Relaxed structures from a DFT study of the gas-phase ligand exchange Ti(N(CH3)2)2Cl2 + Zn(C2H5)2 → Ti(N(CH3)2)2(C2H5)Cl + Zn(C2H5)Cl

They can include metastable forms and fragments. Learned potentials proposed many of the starting structures.

A free molecule (6 C, 1 Cl, 17 H, 2 N and 1 Ti atoms, singlet), relaxed in ωB97X-D3(BJ):
27
pbc="F F F"
Ti -0.276 0.497 0.518
C -1.809 -0.818 0.039
H -1.39 -1.728 -0.424
H -2.268 -1.133 0.995
C -2.838 -0.142 -0.873
H -3.227 0.787 -0.425
H -3.707 -0.79 -1.081
H -2.394 0.129 -1.846
C 2.252 -1.009 1.218
H 2.584 -0.644 0.236
H 2.297 -2.115 1.213
H 2.973 -0.648 1.976
N 0.915 -0.538 1.504
C 0.402 -0.958 2.797
H 1.046 -0.6 3.622
H -0.607 -0.547 2.967
H 0.331 -2.06 2.863
C 0.886 -0.082 -2.012
H 0.275 -0.084 -2.934
H 0.767 -1.067 -1.531
H 1.948 0.023 -2.305
N 0.481 0.979 -1.109
C 0.612 2.315 -1.658
H 0.272 3.061 -0.925
H 0.005 2.431 -2.575
H 1.664 2.538 -1.916
Cl -1.192 2.202 1.665

The products' complex (8 C, 2 Cl, 22 H, 2 N, 1 Ti and 1 Zn atoms, singlet), relaxed in ωB97X-D3(BJ):
36
pbc="F F F"
Ti -0.598 1.176 0.335
C 1.464 0.967 -1.834
H 1.82 0.214 -2.559
H 2.17 0.991 -0.996
H 1.482 1.96 -2.315
N 0.115 0.637 -1.377
C -0.817 0.577 -2.506
H -1.844 0.411 -2.156
H -0.786 1.518 -3.083
H -0.553 -0.254 -3.184
C -0.14 -0.643 2.735
H 0.426 -1.547 3.02
H -0.104 0.059 3.588
H -1.183 -0.932 2.559
N 0.437 -0.029 1.537
C 1.847 0.293 1.788
H 2.313 0.759 0.913
H 1.944 1.003 2.628
H 2.413 -0.623 2.034
Cl 0.542 3.093 0.646
Cl -2.054 -0.923 0.124
Zn 0.267 -1.287 -0.202
C 1.358 -2.77 -0.886
H 2.427 -2.525 -0.749
H 1.178 -3.666 -0.268
C 1.08 -3.09 -2.362
H 0.024 -3.364 -2.528
H 1.289 -2.226 -3.017
H 1.693 -3.929 -2.737
C -2.441 2.044 0.627
H -3.279 1.574 0.096
H -2.343 3.098 0.325
C -2.526 1.885 2.143
H -1.537 2.009 2.631
H -2.91 0.892 2.422
H -3.173 2.645 2.61

The reactants' complex (8 C, 2 Cl, 22 H, 2 N, 1 Ti and 1 Zn atoms, singlet), relaxed in ωB97X-D3(BJ):
36
pbc="F F F"
Ti 0.3 0.848 1.398
C 2.936 0.114 1.851
H 3.614 0.758 2.437
H 3.539 -0.594 1.255
H 2.333 -0.47 2.565
N 2.079 0.912 0.987
C 2.778 1.741 0.022
H 3.374 1.117 -0.666
H 2.059 2.316 -0.575
H 3.458 2.444 0.536
C -1.565 -1.139 1.909
H -1.389 -1.66 2.866
H -2.069 -0.185 2.132
H -2.25 -1.735 1.286
N -0.304 -0.9 1.21
C 0.407 -2.114 0.85
H 1.338 -1.866 0.324
H -0.208 -2.74 0.18
H 0.645 -2.713 1.748
Cl -0.903 2.198 0.073
Cl 0.094 1.386 3.554
Zn -1.111 -0.294 -1.322
C -3.044 -0.657 -1.189
H -3.203 -1.645 -0.718
H -3.398 -0.79 -2.228
C -3.916 0.399 -0.496
H -3.624 0.556 0.556
H -3.829 1.382 -0.986
H -4.987 0.129 -0.496
C 0.702 -0.23 -2.106
H 0.866 -1.171 -2.664
H 1.475 -0.225 -1.32
C 0.913 0.964 -3.051
H 0.224 0.926 -3.911
H 1.938 1.01 -3.464
H 0.725 1.926 -2.545
